DFT results

Cu₄CdHgSn₂Te₈ (space group Amm2), at 8 GPa by hybrid DFT (HSE06) => calculated smallest direct gap 0.637 eV
Zn3Bi2S2Cl8 (space group C2/m) by PBEsol+D3(BJ) => calculated smallest direct gap 2.690 eV
C₁₀H₄F₂O₂S (space group Pnma), at 6 GPa by HSE06+D3 => calculated smallest direct gap 4.310 eV, hole mass (harmonic mean over directions) 2.678 m_e
K₂Hg₂STeSe (space group Cm) by hybrid DFT (HSE06) => calculated smallest direct gap 1.349 eV
ZrHfSnS₆ (space group P3m1) by PBEsol0 => calculated smallest direct gap 3.126 eV
BaCaNH (space group P6₃mc) by hybrid DFT (HSE06) => calculated smallest direct gap 2.807 eV, hole mass (harmonic mean over directions) 1.802 m_e
C₆H₄BrNO (space group P2₁) by DFT (LDA) => calculated smallest direct gap 0.686 eV
rhombohedral Bi2Se3 (space group R-3m), +3% uniaxial strain along [1-100], other dimensions held by HSE06+D3 => calculated smallest direct gap 0.907 eV, energy relative to the unstrained cell 6.651 meV/atom, uniaxial stress, positive in tension 2.331 GPa [lab value: unstrained Bi2Se3 (tetradymite, R-3m): band gap = 0.27 eV (298 K)]